Simulation summary

r2SCAN+rVV10 predicts that Sr2Au2Bi (Cmmm) has a theoretical energy gap including spin-orbit interaction of 0.00 eV.
r2SCAN gives Ti3Sn (Pm-3m) a theoretical energy gap including spin-orbit interaction of 0.00 eV.
r2SCAN+rVV10 gives BaHfZnAs3 (P21/m) a theoretical energy gap including spin-orbit interaction of 0.00 eV.
HSE06 predicts that Pt3Sb2 (Ibam) has a theoretical energy gap including spin-orbit interaction of 0.00 eV.
r2SCAN gives U2SnN2 (I4/mmm) a theoretical energy gap including spin-orbit interaction of 0.00 eV.
HSE06 gives NiAuBi (F-43m) a theoretical energy gap including spin-orbit interaction of 0.00 eV.
r2SCAN gives HfCrMn (Pm) a theoretical energy gap including spin-orbit interaction of 0.00 eV.
HSE06 gives CuSnSbS4 (Imma) a theoretical energy gap including spin-orbit interaction of 0.00 eV.
r2SCAN predicts that Ba2PdPt4Ge3 (P-4m2) has a theoretical energy gap including spin-orbit interaction of 0.00 eV.
HSE06 predicts that SnS (Amm2) has a theoretical energy gap including spin-orbit interaction of 0.00 eV. Experiment gives SnS (orthorhombic, Pnma) a band gap of 1.08 eV.
r2SCAN gives MoFeSb (F-43m) a theoretical energy gap including spin-orbit interaction of 0.00 eV.
r2SCAN predicts that HfPdZnIn (F-43m) has a theoretical energy gap including spin-orbit interaction of 0.00 eV.
r2SCAN gives Mg3RhSn2 (Immm) a theoretical energy gap including spin-orbit interaction of 0.00 eV.
r2SCAN gives HfNbN2 (Pbcm) a theoretical energy gap including spin-orbit interaction of 0.00 eV.
r2SCAN predicts that Ba2Pt4InGe3 (P-4m2) has a theoretical energy gap including spin-orbit interaction of 0.00 eV.
r2SCAN gives CaMnTa2N4 (Cmcm) a theoretical energy gap including spin-orbit interaction of 0.00 eV.